We ran PET-OMAD-S (machine-learned potential) on trigonal GaAlNP (P3m1, trigonal) (ε_biax = -3% in the (10-10) plane) and found that its elastic strain energy is 19.00 meV/atom and its average in-plane stress (tensile positive) is -6.609 GPa.

When hexagonal WSe3 (P6/mmm, hexagonal) is calculated with LDA, the DOS near EF (about ±0.4 eV) is 0.751 states/eV per atom.

We ran PBE on Fe2Co3Ni3 (Pmmm) (+4.5% biaxial strain in the (001) plane, other dimensions held) and found that its net spin moment is 1.52 μB/atom.

We ran PBEsol on hexagonal SrGa2 (P6/mmm, hexagonal) and found that its volume is 25.0 Å3/atom.

When Mn2AlB2 MAB phase (Cmmm, orthorhombic) (ferromagnetic) is calculated with LDA (remark: doubtful: it includes the strain energy of another functional's geometry), the formation enthalpy is -0.50 eV atom⁻¹.

When skutterudite CoAs3 (shear strain of +3% between the [001] and [110] directions) is calculated with r2SCAN, the elastic strain energy is 4.299 meV/atom and the tangential stress is 2.663 GPa.

When a sheet of Pt4SeS7 (+2% biaxial strain in its plane) is calculated with HSE06@PBE, the calculated band gap is 2.30 eV.

We ran PBE0+D3(BJ) on ScInN2 (Fd-3m) (remark: doubtful: it includes the strain energy of another functional's geometry) and found that its ΔE vs. R-3m order is 3.045 meV/atom.

We ran HSE06 on monoclinic Cu3In2AlO6 (C2/m, monoclinic) and found that its calculated band gap is 2.04 eV.

We ran PBE on tetragonal Ta5Ge3 (I4/mcm, tetragonal) and found that its DOS near EF (about ±0.4 eV) is 0.386 states/eV per atom.

We ran MACE-MPA-0 (machine-learned potential) on YAl3N4 (Cmmm) and found that its wavenumber of the lowest-lying optical phonon at the Brillouin zone centre (negative if imaginary) is 120.3 cm^-1.

When AgZn2GaS4 (Pmn21) is calculated with r2SCAN, the volume is 20.5 Å3/atom.